| Compound | Method | Remark | dTS(ad–Ir), shortest, lowest-barrier hop [Å] | Vertical distance above the clean surface's outermost atom at the saddle of the minimum-barrier hop [Å] | QTAIM (Bader) charge at the saddle point of the lowest-barrier hop [e] | Unsigned Hirshfeld spin moment of the adatom in the transition state for the easiest hop [μ_B] |
|---|---|---|---|---|---|---|
| a single Ir adatom on Ir(111) with Au in a quarter of its top layer | r2SCAN+rVV10 | the added element's arrangement is assumed | 2.33 | 1.71 | -0.01 | 1.43 |